DFT results

Within MS2, Pd₃Si₂ (space group R3̄m) ((0001) biaxial strain, ε = +1.2%) is found to have an electronic DOS in a window of about ±0.2 eV centered on the Fermi energy of 0.480 states/eV per atom.

Within r²SCAN+rVV10, CaMg (space group Pm-3m) (on the lattice of CaZn) is found to have an electronic DOS in a window of about ±0.2 eV centered on the Fermi energy of 0.756 states/eV per atom, an avg. Fermi velocity v_F of 5.764 10⁵ m/s, a free-carrier plasma energy averaged over all directions of 5.886 eV and an orientationally averaged ρλ figure of merit of 9.750 10⁻¹⁶ Ω m².